HSE03 gives LuPt$_{2}$Sb$_{2}$Y [#115] (remark: doubtful: it includes the strain energy of another functional's geometry) a ΔE$_{mix}$ vs. F$\bar{4}$3m YPtSb and F$\bar{4}$3m LuPtSb of 0.705 meV atom⁻¹.